Computed values

| Crystal | Symmetry | Case | Method | Remark | Result |
|---|---|---|---|---|---|
| Al5AuRu4 | P4/mmm | (101) surface, film 8.9 angstroms in thickness | rev-vdW-DF2 | - | electronic density of states near the Fermi level (within about 0.2 eV) 0.656 states/eV per atom |
| VMo2CrN4 | P3m1 | (11-20) surface, 4.2 Å film | LDA | - | electronic density of states near the Fermi level (within about 0.2 eV) 0.661 states/eV per atom |
| Al3PtTaTi | Amm2 | (110) surface, film 8.2 angstroms in thickness | HISS | - | electronic density of states near the Fermi level (within about 0.2 eV) 0.386 states/eV per atom |
| VSn2Se6 | C2/m | sheet, 2 layers | BEEF-vdW | - | electronic density of states near the Fermi level (within about 0.2 eV) 0.403 states/eV per atom; DOS spin polarization near EF 76.87 %; largest single-site spin moment (m_max) 1.221 Bohr magnetons |
| ruthenium(III) iodide | R-3 | 2D sheet, 2-layer | r²SCAN+rVV10+SOC | - | electronic density of states near the Fermi level (within about 0.2 eV) 0.957 states/eV per atom |
| CoCu2Pt3 | Pmm2 | (110) surface, film 6.5 angstroms in thickness | HSE06 | - | electronic density of states near the Fermi level (within about 0.2 eV) 0.373 states/eV per atom; DOS spin polarization near EF -23.77 %; largest single-site spin moment (m_max) 2.509 Bohr magnetons |
| CoNi | R-3m | (0001) surface, 8.0 Å film | PBEsol | - | electronic density of states near the Fermi level (within about 0.2 eV) 1.340 states/eV per atom; DOS spin polarization near EF -75.64 %; largest single-site spin moment (m_max) 1.669 Bohr magnetons |
| AsSe3Ti3 | P6_3/m | (10-10) surface, film 8.5 angstroms in thickness | HSE06 | - | electronic density of states near the Fermi level (within about 0.2 eV) 0.201 states/eV per atom |
| Sr2NiCu | - | (10-10) film, about 7 Å thick (on the ordered crystal's own axes) | PBEsol | doubtful | electronic density of states near the Fermi level (within about 0.2 eV) 0.784 states/eV per atom |
| Fe5Al6 | Immm | (001) surface, 5.9 Å film | PBEsol | - | electronic density of states near the Fermi level (within about 0.2 eV) 0.730 states/eV per atom; DOS spin polarization near EF -19.31 %; largest single-site spin moment (m_max) 2.113 Bohr magnetons |
| ordered Zr0.2Ti0.8 | I4/m | (001) surface, film 8.3 angstroms in thickness | HSEsol | - | electronic density of states near the Fermi level (within about 0.2 eV) 1.224 states/eV per atom |
| GaIn8Mg6 | R-3 | (0001) surface, film 12.2 angstroms in thickness | HSE06 | doubtful | electronic density of states near the Fermi level (within about 0.2 eV) 0.300 states/eV per atom |